| Compound | Space group | Case | Functional | Remark | Result |
|---|---|---|---|---|---|
| Mg2Cd2HgS5 | Cm | - | PBEsol | - | harmonic average of the effective mass of holes over crystal directions 0.434 mₑ; Voigt–Reuss–Hill shear modulus 17.26 GPa; VRH Young's modulus 47.20 GPa; ν_VRH 0.367; isotropic aggregate VP 4.324 km/s |
| Ta5W6Mo | Immm | (001) surface, 13.5 Å film | HSE06 | doubtful: it includes the strain energy of another functional's geometry | surface formation energy 3.3 J/m² |
| MgZnS₂ | No. 115 | neutral He interstitial (Heᵢ), +1.5% biaxial (001) strain, 32-atom supercell, elemental reference states | GAM | - | E_f 0.7 eV |
| SrCu4As2 | P42/mnm | Zn substituting for Cu, 1 in 16 | r2SCAN+D3(BJ) | - | electronic density of states near the Fermi level (within about 0.4 eV) 0.231 states/eV per atom |
| Cs₂NbCl₄I₂ | No. 139 | neutral I-site vacancy (V_I), 36-atom simulation cell, with respect to the elemental phases | r2SCAN | - | E_f 2.2 eV |
| In4AlPAs4 | Cm | - | r2SCAN | - | a-axis lattice constant 14.02 Å; lattice constant b 4.218 Å; c-axis length 10.36 Å |
| In4TeSe2S | P2/m | - | r2SCAN+D3(BJ) | - | volume per atom 30 Å³/atom |
| Zr₄NiCu | No. 97 | - | HISS | - | electronic density of states near the Fermi level (within about 0.2 eV) 0.784 states/eV per atom |
| Sc5Co2Ag | Fmmm | Pd substituting for Ag, 1 in 4 | HSE06 | - | electronic density of states near the Fermi level (within about 0.4 eV) 0.711 states/eV per atom |
| SrRuNiSi₂ | No. 119 | (100) slab, 6.0 Å thick layer | PBEsol | - | E_vac − EF 3.9 eV |
| RuMn₃S₆ | No. 148 | - | HSE06 | not the ground state | electronic density of states near the Fermi level (within about 0.4 eV) 0.304 states/eV per atom; spin polarization near the Fermi level 99.12 %; highest spin moment of any atom 4.176 μB |
| ScCuSnS₃ | No. 36 | - | PBEsol | - | volume per atom 19 Å³/atom |
| HfTiAuCu | No. 99 | - | r2SCAN | - | a-axis lattice constant 3.302 Å; c-axis length 6.135 Å; mass density 12.09 g/cm3; ⟨dNN⟩ 2.745 Å; minimum interatomic distance 2.740 Å |
| ScPd7P2 | I4/mmm | - | PBEsol | - | electronic density of states near the Fermi level (within about 0.4 eV) 0.364 states/eV per atom |
| Mg₃La₃Cu₃As₅P | No. 157 | - | PBE0 | - | theoretical VBM–CBM gap 1.6 eV |
| Zr₄ZnInC₂ | No. 187 | (112̄0) slab, 8.3 Å thick layer | r2SCAN+D3(BJ) | - | electronic density of states near the Fermi level (within about 0.2 eV) 0.649 states/eV per atom |
| TbNiSb₂ | No. 129 | - | PBEsol+SOC | - | magnetization M 1.5 μB/atom |
| Cd₆S₂Se₃Te | No. 157 | (101̄0) slab, 19.3 Å thick layer | HSE12s | - | ionization potential (IP) 6.3 eV |
| AgCu₆ | No. 71 | (010) slab, 8.7 Å thick layer | PBEsol | - | electronic density of states near the Fermi level (within about 0.2 eV) 0.289 states/eV per atom |
| YScPd2Ga2 | P-3m1 | - | WC | - | electronic density of states near the Fermi level (within about 0.2 eV) 0.591 states/eV per atom |
| TiSn₃S₆Se₂ | No. 164 | neutral interstitial Ti (Tiᵢ), 36-site supercell | optB88-vdW | - | theoretical width of the largest electronic gap close to EF 0.243 eV; theoretical gap between the highest occupied and lowest unoccupied levels 0.000 eV |
| WSnS4 | Pmmn | sheet, 1 layer | rVV10 | - | electronic density of states near the Fermi level (within about 0.2 eV) 0.352 states/eV per atom |
| Pd₂CuSn | No. 123 | In at the Sn position (In_Sn), 1 in every 8 substituted | HSE06 | - | energy of substitution -0.2 eV |
| Ti₂MoFe | No. 123 | (110) slab, 8.5 Å thick layer | HSE06 | - | E_vac − EF 4.4 eV |